Calculated properties

With r²SCAN, we obtain for AuIr3La6 in P2_1/m a volume of 30 Å³ per atom.

Calculations on C22H26Br2CuN2O4 in P-1 with r2SCAN+rVV10 yield a nearest neighbours (C–Br) of 1.90 Å.

With r²SCAN, we obtain for Ti5C3As2 in R-3m an interband ε2 (3 eV) of 15 and an interband ε2 (5 eV) of 11.

Calculations on C22H24N2NiO8 in P-1 with r2SCAN+rVV10 yield a hole mass (at 7° from [101]) of 16 m_e.

Calculations on RhPdAgO4 in Imma with r²SCAN yield a gap slope with pressure of 5.4 meV/GPa, a calculated gap slope with log volume of -0.88 eV, a calculated least direct gap slope with log volume of -0.59 eV and a hydrostatic bulk modulus of 165 GPa.

Calculations on PtBa2As3 in Fmmm with r2SCAN+rVV10 yield a plasma frequency of 2.77 eV, a rms Fermi velocity of 4.21 ×10⁵ m/s, a resistivity times mean free path of 30.4 ×10⁻¹⁶ Ω m², a lowest plasma frequency of 1.39 eV, a highest plasma frequency of 3.82 eV and a resistivity times mean free path along best axis of 18.5 ×10⁻¹⁶ Ω m².

Calculations on Pd9SrSb2 in I4_1/amd with r²SCAN yield a permittivity at 633 nm (ε1) of -5.7 and a permittivity at 633 nm (ε2) of 19.

With r²SCAN, we obtain for Sc4Rh7Si6 in Im-3m a plasma frequency of 2.82 eV, a rms Fermi velocity of 3.09 ×10⁵ m/s and a resistivity times mean free path of 20.4 ×10⁻¹⁶ Ω m².

Calculations on Sn4Cu2Ba3 in C2/m with r²SCAN yield a bulk modulus of 42 GPa.

Calculations on USm2Se5 in Pnma with r2SCAN+rVV10 shifted to the HSE06 gap (remark: 4f levels left out) yield a calculated onset above band gap of 0.03 eV, an onset of direct absorption at 10 per μm of 2.77 eV, a direct absorption at 589 nm of 3.5 per μm and an efficiency of an ideal solar cell 0.5 μm thick by direct absorption of 28.6 %.

With r2SCAN+rVV10, we obtain for FrAuS2 in Cmcm a mean Bader charge (Fr) of 0.85 e, a mean Bader charge (Au) of 0.34 e and a mean Bader charge (S) of -0.60 e.

With r²SCAN, we obtain for CoMnZrSi2 in I-4m2 a reflectance (450 nm) of 46 %, a reflectance (550 nm) of 52 %, a reflectance (633 nm) of 55 % and a reflectance (650 nm) of 56 %.

Calculations on EuTeO4 in P2 with r²SCAN yield a mean Bader charge (Eu) of 2.04 e, a mean Bader charge (Te) of 3.02 e and a mean Bader charge (O) of -1.26 e.

Calculations on C8H12N6NiO6 in P2_1/c with r2SCAN+rVV10 yield a mean Bader basin volume (Ni) of 8.8 Å³, a mean Bader basin volume (C) of 7.5 Å³, a mean Bader basin volume (O) of 17.1 Å³, a mean Bader basin volume (N) of 12.1 Å³ and a mean Bader basin volume (H) of 4.5 Å³.

With r2SCAN+U+rVV10, we obtain for VCuCs2Cl6 in P-3m1 a volume of 26 Å³ per atom.

With r²SCAN, we obtain for BiMg16La2 in R3m a states at Fermi level with spin-orbit coupling of 0.41 per eV per atom.

With r²SCAN, we obtain for Y2CTe in R-3m a bulk modulus of 91 GPa.

Calculations on Sr13Ba2 in P-1 with r²SCAN yield a mean Bader charge (Ba) of 0.31 e and a mean Bader charge (Sr) of -0.05 e.

With r2SCAN+rVV10, we obtain for SnGa4Ba4Se12 in P-42_1c an electron density of states mass of 0.97 m_e, an effective density of conduction states at 300 K of 2.4e+19 per cm³, a distance to the next conduction band of 0.10 eV, a hole mass of 4.1 m_e, a hole density of states mass of 8.6 m_e and an effective density of valence states at 300 K of 6.3e+20 per cm³.

With r²SCAN, we obtain for YSc5Mg4 in P4/mmm a volume of 25 Å³ per atom.

With r²SCAN, we obtain for LiNaSeO4 in I-4 a quadrupole coupling size (Li) of 0.064 MHz, a highest NQR line (Li) of 0.032 MHz, a field gradient Vzz (Se) of -0.71 ×10²¹ V/m², a field gradient's asymmetry (Se) of 0.00, a field gradient Vzz (O) of 17.0 ×10²¹ V/m² and a field gradient's asymmetry (O) of 0.05.

With r2SCAN+U, we obtain for CoNd2BaO5 in Immm a mean Bader basin volume (Ba) of 24.2 Å³, a mean Bader basin volume (Nd) of 16.4 Å³, a mean Bader basin volume (Co) of 9.1 Å³ and a mean Bader basin volume (O) of 13.8 Å³.

With HSE06, we obtain for Y7BBr12 in R-3 a calculated band gap of 0.0 eV.

With r2SCAN+rVV10 shifted to the HSE06 gap, we obtain for ThAg2RbCl8 in P-1 an electronic permittivity of 17.5, a refractive index at 589 nm of 1.56, a birefringence at long wavelengths of 4.766, a birefringence at 589 nm of 1.015, an onset of direct absorption at 1 per μm of 0.45 eV and a calculated onset above band gap of 0.00 eV.

Calculations on Yb3Cu3Te4O12Cl6 in P2/c with r2SCAN+rVV10 yield a volume of 16 Å³ per atom.

Calculations on YGe2NbO8 in I-4m2 with r2SCAN shifted to the HSE06 gap yield a refractive index at 589 nm (across c) of 2.02 and a refractive index at 589 nm (along c) of 2.13.

With r²SCAN, we obtain for AuAg14Pt in Amm2 an electrons per atom (filled shells, Pt 5d) of 9.3, a band centre from the Fermi level (filled shells, Pt 5d) of -2.34 eV, an electrons per atom (filled shells, Ag 4d) of 9.9, a band centre from the Fermi level (filled shells, Ag 4d) of -4.69 eV, an electrons per atom (filled shells, Au 5d) of 9.8 and a band centre from the Fermi level (filled shells, Au 5d) of -4.29 eV.

With r2SCAN+U, we obtain for Mn2SiF8 in C2/m an elastic constant (C46) of 7.9 GPa.

Calculations on C15H17N5O2 in P-1 with r2SCAN+rVV10 yield a formation energy of -0.1 eV per atom.

With r²SCAN, we obtain for PaCeO4 in I4_1/amd a states at the Fermi level of 0.32 per eV per atom.

With r²SCAN, we obtain for La2BiCuS5 in Pnma an electron density of states mass of 2.7 m_e, an effective density of conduction states at 300 K of 1.1e+20 per cm³, a distance to the next conduction band of 0.00 eV, a hole mass of 2.7 m_e, a hole density of states mass of 1.9 m_e and an effective density of valence states at 300 K of 6.4e+19 per cm³.

Calculations on Sn2IrCoLa in P4/nmm with r²SCAN yield a states at Fermi level with spin-orbit coupling of 0.52 per eV per atom.